r²SCAN run on Ca2AgGaSe4 [I-42m] finished: formation energy per atom = -1.24 eV/atom
r2SCAN+SOC run on Zr2MoGe2 [P4/mbm], (100) surface, 10.2 Å film finished: calculated bandgap energy = 0.00 eV